Calculated properties

r2SCAN+rVV10 shifted to the HSE06 gap gives C$_{14}$H$_{15}$N$_3$O$_5$S$_2$ in P1 a n (λ = 589 nm, E at 26° to b) of 1.65, a refractive index at 589 nm in a direction 37° from the a axis of 1.87 and a 589 nm refractive index for polarization 34° off the c-axis of 1.94.
r2SCAN+rVV10 shifted to the HSE06 gap gives HgS in Pmmn a refractive index along the a axis at 589 nm of 3.24, a refractive index n$_b$ at 589 nm of 3.04 and a n (E ∥ c, λ = 589 nm) of 3.15. Experimentally, HgS (cinnabar, P3121) has a refractive index of 2.913 (at 589 nm, in the basal plane). Experimentally, HgS (α, P3121) has a refractive index of 3.201 (at 589 nm, along c, 298 K).